Calculated properties

r2SCAN+rVV10 run on ordered Mg0.8Zn0.2Se [Cmc21, #36] finished: calculated band gap E_g = 3.02 eV
G0W0 with spin-orbit coupling run on BiBr2F [Immm, #71] finished: calculated band gap E_g = 3.47 eV